Within N12, substitutional aluminum on the cadmium site (site 2 of 2) in Ba2Cd2As3 (space group C2/m, monoclinic) (site fraction 1/12) is found to have a calculated gap between filled and empty levels of 0.000 eV.
Within HSE, Li substituting for Ag in Sr7Ag3 (space group P63mc) (16.7% Li) is found to have a density of states within about 0.4 eV of the Fermi level of 0.768 states/eV per atom.
As measured, undoped SbTeI (phase not stated) has an optical gap of 1.25 eV (along c, light polarised E parallel to c). Substitutional sulfur on the tellurium site in antimony telluroiodide (space group C2/m, monoclinic) (site fraction 1/12) was studied in HSE06+D3(BJ), where its calculated widest gap near the Fermi level equals 1.229 eV and its calculated gap between filled and empty levels equals 1.229 eV.
ScZr2Fe (space group Pnma, orthorhombic) was studied in SCAN+rVV10 (remark: doubtful: it includes the strain energy of another functional's geometry), where its formation energy equals -0.04 eV/atom.
Within GGA-PBEsol, neutral antisite silver on the selenium sublattice (4-fold site) in Ba2Ag2Se3 (space group P-1, triclinic) (28-atom supercell) (remark: doubtful: the moment doesn't fit the electron count, so bands are partly filled on this k-mesh) is found to have a net spin moment of the cell of 0.667 μB and a largest spin moment on one atom of 0.046 μB.
A neutral Ti-on-W antisite in Hf2WTiC4 (space group R3m) (32-atom cell, from the pure elements) was studied in BLYP (remark: doubtful: it includes the strain energy of another functional's geometry), where its formation energy equals -2.21 eV.
Substitutional bismuth on the tellurium site (next to 4 Hg) in Hg4Zn2Se3Te3 (space group Pm, monoclinic) (site fraction 1/6) was studied in mBEEF (remark: doubtful: the moment doesn't fit the electron count, so bands are partly filled on this k-mesh), where its net spin moment of the cell equals 0.629 μB and its largest spin moment on one atom equals 0.127 μB.
lithium orthotantalate (space group Pmn2_1, orthorhombic) was studied in SevenNet-l3i5 (machine-learned potential), where its shear modulus (Hill average) equals 28.37 GPa, its Young's modulus (Hill average) equals 73.16 GPa, its Poisson's ratio (Hill average) equals 0.289, its longitudinal speed of sound in a polycrystal equals 4.519 km/s, its transverse speed of sound in a polycrystal equals 2.460 km/s and its elastic Debye temperature equals 359.2 K.
Within r2SCAN+SOC, substitutional platinum on the palladium site in HfPd (space group Cmcm, orthorhombic) (site fraction 1/12) (remark: doubtful: it includes the strain energy of another functional's geometry) is found to have a substitution energy of -1.13 eV.
Substitutional tellurium on the bromine site in a sheet of Sr2SeBr2 (site fraction 1/14) was studied in GGA-PBEsol, where its ionization energy equals 6.13 eV.
A neutral vacancy on the selenium sublattice in HfZr2S4Se2 (space group P-3m1, trigonal) (63-atom supercell) was studied in r2SCAN+D3(BJ), where its mean outward shift of the defect site's first shell of neighbours equals 0.328 Å and its largest shift of a host atom equals 0.331 Å.
Ga3AlN3As (space group Pm, monoclinic) was studied in PET-OMAD-S (machine-learned potential), where its bulk modulus equals 133 GPa.